Computed values

Crystal, System, Method, Remark, Result
"methylated a-SiO2 representing SiOCH, with surface densities of 2.8 nm⁻² for Si-CH3 and 1.4 nm⁻² for OH", "reaction Si(OH)(OtBu)3 → C12H27O4Si* + H* (by O-H scission, opening one of the surface's Si-O bonds; Si(OH)(OtBu)3 = tris(tert-butoxy)(hydroxy)silane), simulation cell cross-section 1.45 nm²", HSE06-D3(BJ)//r2SCAN+rVV10, not checked against measurements; one patch of a glass that a learned potential made; the slab may have a lower form, "reaction energy from the separated reactants to the adsorbed products, with the surface annealed -1.87 eV"
aminated monoclinic HfO2(001) with bridging NH2 and OH densities of 3.8 and 3.8 nm⁻², "etch step *Hf + *OH + HF(g) + NH3(g) → *Hf-F + H2O(g) + NH3(g) (HF turning OH into H2O, with NH3 as the proton's relay), 1.06 nm^2 surface supercell", HSE06-D3(BJ)//r2SCAN+rVV10, "not checked against measurements; other bonds change too; the surface is metastable, as it has a lower form", "net reaction energy including product desorption, relative to the separated reactants -0.25 eV; final-state energy before desorption, relative to the separated reactants -1.75 eV; desorption energy of the two gaseous products together 1.50 eV"
amorphous InGaZnO4 surface at a coverage of 6.9 OH per nm², "In atom (in C5H8InO3; bonded to 3 O, and to 2 O of the surface) of the adsorbed product of the step O-In(acac)2* + H2O → O-In(OH)(acac)* + Hacac (earlier: In(acac)3 binds at O-H and loses acac as Hacac), adsorbed at a surface density of 0.86 × 10¹⁴ per cm²", HSE06 ΔSCF on r2SCAN+rVV10 geometries, "its lab check passed, but had no case like this; one small patch, and a learned potential made the glass; the surface is metastable, as it has a lower form; the product may have lower forms", ΔE_B(In 3d5/2) relative to the substrate line 0.70 eV
monoclinic ZrO2, "point defect Fe_Zr, charge -1, spin 5/2, about C1 symmetry, nucleus: Zr with 7 O at 2.03 to 2.31 Å, 3.83 Å from the atom with the most spin", DD-PBE0 on HSE06 geometries, hardly checked against measurements for such a metal; the isotropic part is numerically unsure by about 3 MHz; the isotropic part lacks core polarization, ⁹¹Zr isotropic hyperfine coupling constant -3.58 MHz
Ru(0001) with 8.9 F per nm² on its terrace, "etch step *RuF4 + *F → RuF5(g) (the Ru is an adatom, and takes F from the terrace), 1.01 nm² cell", RPBE//r2SCAN+rVV10, not checked against measurements, surface reaction energy before product desorption -0.33 eV
bare Mo(110), "reaction MoOF4 → MoOF3* + F* at a full inhibitor layer of aniline (bound by aniline → C6H6N* + ½ H2; 2.6 per nm²), less one molecule per cell,, 1.54 nm² cell, gas at 10 Pa", transition-state theory on optB88-vdW//r2SCAN+rVV10, "not checked against measurements; from a constrained structure, not a true saddle; with estimated vibrations", "log10 of the forward turnover frequency in s⁻¹ at 400 °C, neglecting the reverse reaction 4.2"